DFT results

When the gas-phase reaction Co(EtCp)2 → Co + [CH3][CH2][C]1[CH][CH][CH][CH]1[CH]1[CH][CH][CH][C]1[CH2][CH3] is calculated with optB88-vdW//PBE0-D3(BJ) (remark: not checked against measurements; a ground state's spin is unsure), the reaction enthalpy at 298 K is 480.6 kJ mol⁻¹. When Sc_Zr in baddeleyite (ZrO2) (atoms exchanged with reservoirs of the pure elements) is calculated with HSE06 (remark: a hybrid suits this metal reservoir poorly; not checked against measurements), the defect formation energy E^f for a mid-gap Fermi level is 0.94 eV, the defect charge state q (E_F at midgap) is -1 e and the ΔE_f(q = -1) with the Fermi energy at the VBM is 3.57 eV. We ran HSE06 on r²SCAN geometries on R3m-phase InGaZnO4 doped on the Ga site at Hf/(Hf + Ga) = 25 at.% (3.1×10²¹ Hf atoms/cm³) (Ga and Zn on separate crystal planes, periodically arranged neutral dopants, cell fixed to the undoped r2SCAN one, spin-orbit interaction omitted) (remark: this method missed its lab check) and found that its Moss–Burstein shift from rigid-band filling of the pure host to the same electron concentration is 2.012 eV, its electron optical mass (pristine host, rigid-band model, same carrier concentration) is 0.637 m_0 and its bare plasma energy for the same number of electrons in the rigid bands of the undoped host is 2.58 eV. When F_i in diamond-cubic Ge (at the measured lattice, charge +1, C2 symmetry) is calculated with HSE06, the average F–Ge bond length (2 bonds of the defect F, 64-site supercell, single k-point) is 1.895 Å.